Simulation summary

RuNb (#123), at 3 GPa
functional: LAK
density of states within about 0.2 eV of the Fermi level: 1.114 states/eV per atom
mean Fermi velocity: 4.609 10⁵ m/s